Calculated properties

Q: What does PET-OMat-S (machine-learned potential) give for Co2PtNi (Pmmm)?
A: The shear modulus (Hill average) is 94.57 GPa, the Young's modulus (Hill average) is 241.5 GPa, the Poisson's ratio (Hill average) is 0.277, the longitudinal speed of sound in a polycrystal is 4.923 km/s, the transverse speed of sound in a polycrystal is 2.736 km/s and the elastic Debye temperature is 393.9 K.

Task: estimate the PET-MAD-S 1.6 (machine-learned potential) result for MgAlSe2I (P2/m).
Answer: shear modulus (Hill average) 19.74 GPa, Young's modulus (Hill average) 49.55 GPa, Poisson's ratio (Hill average) 0.255, longitudinal speed of sound in a polycrystal 3.860 km/s, transverse speed of sound in a polycrystal 2.213 km/s and elastic Debye temperature 241.9 K

Q: What does PET-OMat-S (machine-learned potential) give for InBAsP (Pmm2)?
A: The shear modulus (Hill average) is 25.27 GPa and the Young's modulus (Hill average) is 68.67 GPa.

Q: What does optB88-vdW give for SnRbCsCl<sub>6</sub> (F-43m)?
A: The shear modulus (Hill average) is 8.36 GPa, the Young's modulus (Hill average) is 21.55 GPa, the elastic constant C11 is 24.41 GPa, the elastic constant C12 is 13.38 GPa and the elastic constant C44 is 11.04 GPa.

Q: What does PBEsol give for 2H-gallium antimonide?
A: The shear modulus (Hill average) is 29.33 GPa, the Young's modulus (Hill average) is 73.51 GPa, the elastic constant C11 is 94.46 GPa, the elastic constant C12 is 33.60 GPa, the elastic constant C13 is 21.58 GPa and the elastic constant C33 is 104.7 GPa.
In experiments on GaSb (F-43m), the Young's modulus is 85 GPa (polycrystal, 298 K). In experiments on GaSb (zincblende, F-43m), the shear modulus is 35.4 GPa (isotropic polycrystal average).

Task: estimate the LDA result for NaLaAsI (P4/mmm).
Answer: shear modulus (Hill average) 25.04 GPa, Young's modulus (Hill average) 63.70 GPa, elastic constant C11 95.42 GPa, elastic constant C12 51.93 GPa, elastic constant C13 11.30 GPa and elastic constant C33 87.50 GPa

Task: estimate the PET-OMat-S (machine-learned potential) result for AlGaScN<sub>3</sub> (P3m1).
Answer: shear modulus (Hill average) 72.48 GPa, Young's modulus (Hill average) 188.6 GPa, elastic constant C11 285.5 GPa, elastic constant C12 97.28 GPa, elastic constant C13 80.47 GPa and elastic constant C33 333.2 GPa

Q: What does PET-OMat-S (machine-learned potential) give for ZnSiN<sub>2</sub> (zinc silicon nitride) (P3m1)?
A: The shear modulus (Hill average) is 89.21 GPa, the Young's modulus (Hill average) is 226.0 GPa, the elastic constant C11 is 290.2 GPa, the elastic constant C12 is 111.4 GPa, the elastic constant C13 is 75.88 GPa and the elastic constant C33 is 348.3 GPa.

Task: estimate the SevenNet-0 (machine-learned potential) result for Pt<sub>5</sub>Ti<sub>5</sub>Ge<sub>3</sub>Si<sub>2</sub> (R3m).
Answer: shear modulus (Hill average) 20.59 GPa, Young's modulus (Hill average) 59.03 GPa, elastic constant C11 178.2 GPa, elastic constant C12 134.1 GPa, elastic constant C13 132.3 GPa and elastic constant C33 180.2 GPa

Task: estimate the rVV10 result for Ga4TeSeS2 (P3m1).
Answer: shear modulus (Hill average) 17.65 GPa, Young's modulus (Hill average) 44.62 GPa, elastic constant C11 85.43 GPa, elastic constant C12 23.82 GPa and elastic constant C13 13.37 GPa

Q: What does PET-OMat-S+D3(BJ) (machine-learned potential) give for Cd<sub>3</sub>SeTe<sub>2</sub> (P3m1)?
A: The shear modulus (Hill average) is 12.62 GPa, the Young's modulus (Hill average) is 34.43 GPa, the elastic constant C11 is 63.89 GPa, the elastic constant C12 is 34.12 GPa, the elastic constant C13 is 29.25 GPa and the elastic constant C33 is 68.34 GPa.

Q: What does GFN1-xTB (tight binding) give for SnSi<sub>5</sub>Ge<sub>6</sub> (Pmm2)?
A: The shear modulus (Hill average) is 36.04 GPa, the Young's modulus (Hill average) is 93.22 GPa, the Poisson's ratio (Hill average) is 0.293, the Vickers hardness (empirical estimate) is 5.442 GPa and the longitudinal speed of sound in a polycrystal is 5.520 km/s.